First-principles data

Calculations on the BF₂-OSi(OH)₃ + F⁻ reaction in water (B-O cleavage, borosilicate glass cluster model) (3 further explicit waters, etchant at 1 mol/L, associative path) with r2SCAN-D4/SMD//B3LYP-D4 (remark: this method missed its lab check) yield a ΔG of the adduct intermediate with respect to the separate reactants at 25 °C of -56.2 kJ mol⁻¹.
With PBE0-D3(BJ)/SMD//B3LYP-D4, we obtain for Si(OSiH₃)₂(CH₃)–OSiH₃ + H₃PO₄ (aqueous Si–O cleavage, low-k organosilicate cluster model) (3 further explicit waters, etchant at 1 mol/L, associative path) (remark: this method missed its lab check) a ΔG of the adduct intermediate with respect to the separate reactants at 25 °C of 77.1 kJ mol⁻¹.
Calculations on the aqueous cleavage of the Ga-As bond of Ga(OH)2(H2O)-AsH2 (a cluster model of GaAs) by water (4 further explicit waters, in pure water, hydrolysis) with r2SCAN-D4/SMD//B3LYP-D4 (remark: this method missed its lab check; includes the metal's uptake of water; the metal may hold too few waters) yield a free energy ΔG of the uncleaved intermediate (no group other than water added to the metal) measured from the separate reactants at 25 °C of 7.2 kJ mol⁻¹.
Calculations on the aqueous cleavage of the Si-Br bond of Si(SiH3)3-Br (a cluster model of silicon after a halogen's etch) by HO2⁻ (keeping its O-O bond) (3 further explicit waters, etchant at 1 mol/L, associative path) with ωB97M-V/C-PCM//B3LYP-D4 (remark: this method missed its lab check) yield a ΔG of the adduct intermediate with respect to the separate reactants at 25 °C of -81.3 kJ mol⁻¹.
With ωB97M-V/SMD//B3LYP-D4, we obtain for the wet-etch step in which water, with the help of HF(aq), cleaves the B-O bond of B(OH)₂-OSi(OH)₃ (model cluster for borosilicate glass) (3 further explicit waters, etchant at 1 mol/L, associative path) (remark: this method missed its lab check) a ΔG of the adduct intermediate with respect to the separate reactants at 25 °C of 37.2 kJ mol⁻¹.
With PBE0-D3(BJ)/SMD//B3LYP-D4, we obtain for the aqueous cleavage of the Zn-O bond of Zn(OH)(H2O)2-OZn(OH)(H2O)2 (a cluster model of an oxide of In, Ga, Zn or Sn, such as IGZO or ITO) by H2O2 (keeping its O-O bond) (3 further explicit waters, etchant at 1 mol/L, a path on which the metal first binds the new group) (remark: this method missed its lab check; includes the metal's uptake of water; the metal may hold too few waters; forms with a further bridge, which can be much lower, were left out) a ΔG of the intermediate vs. separated reactants (bond intact, new ligand other than H2O on the metal, 25 °C) of -2.8 kJ mol⁻¹ and a Gibbs free energy change from the separated reactants to the product complex at 25 °C of 11.1 kJ mol⁻¹.
With r2SCAN-D4/SMD//B3LYP-D4, we obtain for the aqueous cleavage of the Ge-H bond of GeH(GeH3)F-H (a cluster model of germanium) by F⁻ (3 further explicit waters, etchant at 1 mol/L, associative path) (remark: this method missed its lab check) a ΔG of the adduct intermediate with respect to the separate reactants at 25 °C of 18.0 kJ mol⁻¹ and a Gibbs free energy change from the separated reactants to the product complex at 25 °C of -5.4 kJ mol⁻¹.
With ωB97M-V/C-PCM//B3LYP-D4, we obtain for H₃PO₄-promoted Si–O bond cleavage by water in the hafnium silicate cluster Si(OH)₃-OHf(OH)₃ in aqueous solution (3 further explicit waters, etchant at 1 mol/L, associative path) (remark: this method missed its lab check; includes the metal's uptake of water; the metal may hold too few waters; forms with a further bridge, which can be much lower, were left out) a ΔG of the adduct intermediate with respect to the separate reactants at 25 °C of -4.5 kJ mol⁻¹ and a Gibbs free energy change from the separated reactants to the product complex at 25 °C of -109.8 kJ mol⁻¹.